First-principles data

According to r²SCAN+rVV10, vacancy-ordered double perovskite Cs2SnBr6 (Fm-3m) has an isochoric specific heat at 298 K of 0.254 J/(g K).
At the r²SCAN+rVV10 and r²SCAN level, MgGaAlSe4 (I-4) (remark: signs depend on the cell's orientation) shows a piezoelectric strain coefficient (d14) of 4.3 pC/N, a piezoelectric strain coefficient (d15) of -0.3 pC/N, a piezoelectric strain coefficient (d31) of -1.3 pC/N and a piezoelectric strain coefficient (d36) of 8.4 pC/N.
At the r²SCAN+rVV10 level, Sr3SeS2 (P-3m1) (for T = 600 K) shows a cubic forces at classical thermal displacements percent of harmonic of 26, a four phonon percent of heat carrying phonons scattering of 15 and a tunnelling percent of conductivity of 4.
According to HSE06, the bismuth 4f7/2 core state in BiO2 (C2/c) has a binding energy from the valence band top of 154.86 eV.